Calculated properties

* YNiZn3 (P21/m), (010) surface, 6.0 Å film: HSE12s work function 3.6 eV
* ZnPt2Rh(11-20) surface (R-3m), 9.6 Å thick film: r2SCAN+D3(BJ) work function 4.7 eV
* SmCsS2 (R-3m): DFT-PBEsol net moment 1.2 μB per atom
* TaHf4N4 (I4/m): DFT-PBEsol volume 12 Å³ per atom
* NbZr2Hf2N5(110) surface (I4mm), 6.7 Å thick film: hybrid DFT (HSE06) density of states within about 0.2 eV of the Fermi level 0.192 states/eV per atom
* In6Au12Pd(0001) surface (R-3), 8.0 Å thick film: DFT (r2SCAN) mean distance to the nearest neighbour 2.804 Å, distance between the film's outermost nuclei 5.587 Å, shortest distance between two atoms 2.788 Å
* CoRuSc4 (I422): MACE-MPA-0 (machine-learned potential) lowest optical phonon at the zone centre (negative if imaginary) 64.37 cm⁻¹
* magnesium oxide (Fm-3m), Ag substituting for Mg (AgMg), sublattice concentration 1/16: optB88-vdW net spin moment of the cell 1 μB, largest spin moment on one atom 0.406 μB
* Bi2Ag9Y (P-1), neutral Ag monovacancy (VAg) (site 3 of 3), relative to the pure elements, supercell of 36 atoms: vdW-DF2 (remark: doubtful: it includes the strain energy of another functional's geometry) defect formation energy -0.5 eV
* Ag2SrTe2 (I4/mmm): DFT (r2SCAN) lattice constant a 4.278 Å, lattice constant c 15.23 Å, density 6.657 g/cm³, mean distance to the nearest neighbour 3.039 Å, shortest distance between two atoms 2.916 Å
* VAg2AsO6 (P-1), Cd substituting for Ag (Cd_Ag) (3-fold site), sublattice concentration 1/8: DD-RSH-CAM (remark: doubtful) computed widest gap near the Fermi level 2.794 eV
* ordered Mg0.5Cd0.5S(010) surface (Cm), 10.2 Å thick film: hybrid DFT (HSE06) computed smallest direct gap 3.436 eV
* Mg3S2Se (Cc), neutral antisite Se on the S sublattice (SeS) (site 2 of 2), periodic cell with 72 atoms: DFT (r2SCAN) mean outward shift of the defect site's first shell of neighbours 0.092 Å, largest shift of a host atom 0.094 Å
* Pt3CrY2Si4 (P-4m2), neutral antisite Y on the Pt sublattice (YPt) (4-fold site), periodic cell with 30 atoms: r2SCAN+rVV10 density of states within about 0.4 eV of the Fermi level 0.330 states/eV per atom, spin polarisation near the Fermi level -0.10 %, net spin moment of the cell 9.699 μB, largest spin moment on one atom 3.143 μB
* VCdO3 (Pnma), neutral O monovacancy (v_O) (4-fold site), relative to the pure elements, supercell of 40 atoms: DFT (r2SCAN) defect formation energy 4.1 eV
* CdK2GeSe4 (I-4): HISS computed band gap 2.9 eV
* Al2AsBi (I-42d), (110) surface, 10.6 Å film: rev-vdW-DF2 (remark: doubtful: it includes the strain energy of another functional's geometry) surface energy 0.7 J/m²
* mitrofanovite Pt3Te4, Re substituting for Pt (RePt) (next to 3 Pt and 3 Te), sublattice concentration 1/12: DFT (r2SCAN) density of states within about 0.4 eV of the Fermi level 0.343 states/eV per atom
* LaSrNaBr6 (P3), neutral La interstitial (La_i), relative to the pure elements, supercell of 27 atoms: hybrid DFT (HSE06) (remark: doubtful: it includes the strain energy of another functional's geometry) defect formation energy 2.4 eV
* ordered GaP0.75Sb0.25(010) surface (Cm), 7.9 Å thick film: DFT (r2SCAN) ionization potential 5.3 eV
* BiSnSbTe4 (P2/m), free-standing 2D crystal, layer number N = 1: r2SCAN+rVV10 cleavage energy 0.3 J/m²
* Y6In2C (Fm-3m), (111) surface, 16.8 Å film: hybrid DFT (HSE06) density of states within about 0.2 eV of the Fermi level 0.572 states/eV per atom
* CaGeP2O8 (C2/c), neutral P interstitial (P_i), periodic cell with 48 atoms: hybrid DFT (HSE06) (remark: doubtful) computed widest gap near the Fermi level 1.933 eV
* PtRb4As2 (R-3m), P substituting for As (PAs), sublattice concentration 1/8: r2SCAN+SOC (remark: doubtful: it includes the strain energy of another functional's geometry) substitution energy 0.1 eV
* RuFe2Al3 (P4/mmm), neutral Fe-on-Ru antisite, 24-atom cell: MGGAC density of states within about 0.4 eV of the Fermi level 0.518 states/eV per atom, spin polarisation near the Fermi level -42.81 %, net spin moment of the cell 18.27 μB, largest spin moment on one atom 2.502 μB
* CaPdAuGa2 (P4/nmm): PET-OMat-S (machine-learned potential) energy of formation -0.7 eV per atom
* ordered Cd0.6Zn0.4S (Cm), In substituting for Cd (InCd) (site 2 of 3), sublattice concentration 1/9: PBEsol+D3 computed widest gap near the Fermi level 0.919 eV, computed gap between filled and empty levels 0.000 eV
* AlNiPt2Co2(110) surface (P4mm), 3.8 Å thick film: DFT (LDA) net moment 0.7 μB per atom
* Ti2As(001) surface (Pnma), 8.1 Å thick film: hybrid DFT (HSE06) density of states within about 0.2 eV of the Fermi level 0.497 states/eV per atom
* vanadium diselenide (R3m), free-standing 2D crystal, 3-layer slab: HISS (remark: doubtful) ionization potential 6.4 eV
* Al9Cu2Ir (P4/mmm), neutral Al monovacancy (VAl) (site 1 of 4), relative to the pure elements, supercell of 48 atoms: MACE-MPA-0 (machine-learned potential) defect formation energy 0.2 eV
* GaOsNbMg (F-43m): hybrid DFT (HSE06) computed widest gap near the Fermi level 0.931 eV, computed gap between filled and empty levels 0.931 eV